Simulation summary

ScZr3 (space group No. 187) by mBEEF -> near-Fermi-level density of states (DOS, window half-width ≈ 0.2 eV) 1.018 states/eV per atom, Fermi velocity averaged over the Fermi surface 2.409 10⁵ m/s
NbWSSe3 (space group No. 156), biaxially strained by +0.8% in the (0001) plane by rVV10 -> near-Fermi-level density of states (DOS, window half-width ≈ 0.2 eV) 0.574 states/eV per atom, E_strained − E_unstrained 1.677 meV per atom, average in-plane stress (tensile positive) 1.577 GPa